HSE06 predicts that BiSb₃S₄O₄ (space group Amm2, #38) has a heat of formation of -0.64 eV atom⁻¹.